First-principles data

crystal; space group; system; method; remark; result
tetragonal mercuric bromide; P4_2/nmc; (001) plane strained biaxially by -2%; LDA; -; "E_strained − E_unstrained 1.347 meV/atom; mean in-plane normal stress in the tension-positive convention -0.360 GPa"
TiZr2; P63/mmc; -; r²SCAN; doubtful; cell volume per atom 22 A^3/atom
Sb2GaP2As; P3m1; -; PET-MAD-S 1.6 (machine-learned potential); doubtful: it relaxed to a cell whose proportions differ from the given one's by over 8%; cell volume per atom 30 A^3/atom
InAl2P3; P3m1; -; PBE+D3(BJ); -; computed min. direct gap 1.932 eV
GeSc2Se2Te2; -; nanosheet, +1% equibiaxial in-plane strain; r²SCAN; -; mean density of states in a window of roughly ±0.2 eV centred on E_F 0.238 states/eV per atom
tetragonal Cd2Rb2Cl3I3; P-4m2; -; PET-OMat-S (machine-learned potential); -; heat of formation -1.3 eV per atom
Si6CGe5; P3m1; -; MACE-MPA-0 (machine-learned potential); -; cell volume per atom 20 A^3/atom
ScAl3N4; Pm-3m; at 12 GPa; MACE-MPA-0+D3(BJ) (machine-learned potential); -; cell volume per atom 9 A^3/atom
monoclinic SnGeSi; Cm; (001) plane strained biaxially by -1.6%; MACE-MPA-0 (machine-learned potential); -; "E_strained − E_unstrained 3.802 meV/atom; mean in-plane normal stress in the tension-positive convention -1.488 GPa"
FeS; P4/nmm; -; LDA (VWN); -; "mean density of states in a window of roughly ±0.2 eV centred on E_F 0.535 states/eV per atom; average electron speed at the Fermi level 3.060 10⁵ m/s"
orthorhombic ordered Si1.5Ge0.5C; Cmc2_1; at 4 GPa; PBE+rVV10L; doubtful; mean density of states in a window of roughly ±0.4 eV centred on E_F 0.211 states/eV per atom
trigonal ordered Ge0.25Si0.75O2; P321; -; GGA-PBE; doubtful: it includes the strain energy of another functional's geometry; ΔE relative to the P3 configuration -5.025 meV/atom